First-principles data

With r2SCAN meta-GGA, we obtain for NaLiPaS3 in P21/m, No. 11 a magnetic moment per atom of 0.00 μB per atom.

With r2SCAN meta-GGA, we obtain for Ni8Rh in I4/mmm, No. 139 a magnetic moment per atom of 0.80 μB per atom.

With r2SCAN+rVV10, we obtain for Ni2GeSe3 in P-3m1, No. 164 a magnetic moment per atom of 0.00 μB per atom.

With r2SCAN+U, we obtain for Rb2FeIF6 in I4/mmm, No. 139 a magnetic moment per atom of 0.00 μB per atom.

With r2SCAN+rVV10, we obtain for Ba3U2VS9 in P-3m1 a magnetic moment per atom of 0.00 μB per atom.

With r2SCAN meta-GGA, we obtain for TaNi5Pt6 in Cmmm, No. 65 a magnetic moment per atom of 0.39 μB per atom.

With r2SCAN+U, we obtain for Li4V5O10 in P1, No. 1 a magnetic moment per atom of 0.00 μB per atom.

With r2SCAN meta-GGA, we obtain for Cr6BC3 in Amm2, No. 38 a magnetic moment per atom of 0.00 μB per atom.

Calculations on CsCeTe2 in R-3m, No. 166 with r2SCAN+rVV10 yield a magnetic moment per atom of 0.00 μB per atom.

With r2SCAN meta-GGA, we obtain for Ni2Cu in I4/mmm, No. 139 a magnetic moment per atom of 0.00 μB per atom.

Calculations on La2CoC4 in Ibam, No. 72 with r2SCAN meta-GGA yield a magnetic moment per atom of 0.10 μB per atom.

Calculations on double perovskite strontium gadolinium tantalate with r2SCAN meta-GGA yield a magnetic moment per atom of 0.70 μB per atom.

With r2SCAN+U, we obtain for Ba2LaWO6 in C2/m a magnetic moment per atom of 0.00 μB per atom.

With r2SCAN meta-GGA, we obtain for CrMnP in P-62m, No. 189 a magnetic moment per atom of 0.48 μB per atom.

With r2SCAN+U, we obtain for Ba2CoTiO6 in C2/m, No. 12 a magnetic moment per atom of 0.00 μB per atom.

With r2SCAN meta-GGA, we obtain for Ag2ZnF6 in P21/c, No. 14 a magnetic moment per atom of 0.00 μB per atom.

Calculations on Mn2RhGe in F-43m, No. 216 with r2SCAN meta-GGA yield a magnetic moment per atom of 0.08 μB per atom.

With r2SCAN meta-GGA, we obtain for RaHg2F8 in I422, No. 97 a magnetic moment per atom of 0.00 μB per atom.

With r2SCAN meta-GGA, we obtain for antiperovskite Mn3IrN in Pm-3m, No. 221 a magnetic moment per atom of 0.00 μB per atom.

With r2SCAN meta-GGA, we obtain for CuPd2O5 in C2/c a magnetic moment per atom of 0.00 μB per atom.

Calculations on Sc5Co4In in P4/mmm, No. 123 with r2SCAN meta-GGA yield a magnetic moment per atom of 0.17 μB per atom.

With r2SCAN meta-GGA, we obtain for Sc2FeRh5 in Pbam, No. 55 a magnetic moment per atom of 0.00 μB per atom.

With r2SCAN+rVV10, we obtain for PuCdSb2 in P4/nmm, No. 129 a magnetic moment per atom of 0.00 μB per atom.

With r2SCAN meta-GGA, we obtain for Hf2CoSi2 in C2/m, No. 12 a magnetic moment per atom of 0.00 μB per atom.